crystal  space group  case  method  remark  result
MgScZnIn  F-43m  -  HISS  -  calculated band-gap energy 0.00 eV
Cu₂SiSeTe₂(110) surface  Cmc2₁  12.1 Å film  DFT-r2SCAN  -  surface energy γ 0.28 J/m^2
MnNiN2  I-42d  (110) surface, 7.5 Å film  DFT-HSE06  -  calculated band-gap energy 0.00 eV
ZrMoO₅  C2/c  N incorporated on the O sublattice (N(O)) (site 2 of 3), 5% N  DFT-r2SCAN  -  calculated widest DOS gap near the Fermi level EF 1.524 eV; calculated E_gap (HOMO-LUMO) 1.341 eV
Li₄BaBi₂(10-10) surface  R-3m  7.0 Å film  DFT-r2SCAN  doubtful: the cells may differ in a second way, such as a distortion that only some of them made, so their differences needn't come from the stated change  geometric slab thickness excluding atomic radii 7.017 Å
potassium tetrachloroaurate (KAuCl₄)  P2₁/c  neutral K self-interstitial (Kᵢ), 24-atom cell, from the pure elements  DFT-PBEsol  -  E_form -2.44 eV
Sn2Si3Ge  P21  -  DFT-PBEsol  -  volumetric mass density 4.983 g/cm3; mean nearest-neighbor separation 2.480 Å; cell parameter a 6.030 Å; b lattice parameter 6.039 Å; unit-cell edge length c 7.217 Å; β (conventional cell) 90.22 deg
Rb₆TaNbSe₆Te₂  Cm  -  PET-OMAD-S+D3(BJ) (machine-learned potential)  -  E_f -0.95 eV atom⁻¹
bismuth niobate (BiNbO₄)  I4₁/a  (001) surface plane, 8.4 Å film  MACE-MPA-0 (machine-learned potential)  -  surface energy γ 0.43 J/m^2
Mg3ZnW4N8  C2/m  -  DFT-PBEsol  -  average electron effective mass 0.70 mₑ
Cu₅SnAs  P4/mmm  Ge incorporated on the As sublattice (Ge(As)), 1 in 4  DFT-PBEsol  -  energy of substitution 0.05 eV
Cu₂Al₃  P-3m1  Be incorporated on the Cu sublattice (Be(Cu)), 1 in 12  MACE-MPA-0 (machine-learned potential)  -  energy of substitution 0.94 eV